DFT results

compound & space group & functional & remark & result \\
\hline
orthorhombic Li2CuAlN2 & Pmn21, orthorhombic & GGA-PBEsol & doubtful: it includes the strain energy of another functional's geometry & E_f -0.5 eV/atom \\
monoclinic Mg4CdZnAs4 & Pm, monoclinic & HSE06@PBE & - & calculated minimum direct energy gap 1.127 eV \\